Within DFT (r2SCAN), Sn4Si2Ge5N (Amm2) (far pair) (remark: doubtful: the cells may differ in a second way, such as a distortion that only some of them made, so their differences needn't come from the stated change) is found to have a binding energy E_b of the defect pair (negative for attraction) of 0.094 eV.
Within DFT (PBEsol), Mg7PbGe4 (Cm) (far pair) (remark: doubtful: the cells may differ in a second way, such as a distortion that only some of them made, so their differences needn't come from the stated change) is found to have a binding energy E_b of the defect pair (negative for attraction) of -0.733 eV.
Within DFT (PBEsol), HfNi7Mn8 (Fd-3m, #227) (long dopant–dopant distance) (remark: doubtful) is found to have a binding energy E_b of the defect pair (negative for attraction) of -0.100 eV.
SrNi10Au2B6 (P1) (close pair) was studied in PET-OMAD-S (machine-learned potential), where its binding energy E_b of the defect pair (negative for attraction) equals 0.037 eV.
Be7FeCu8 (I4/mmm, #139) (dopants close together) was studied in SOGGA (remark: doubtful), where its binding energy E_b of the defect pair (negative for attraction) equals -0.398 eV.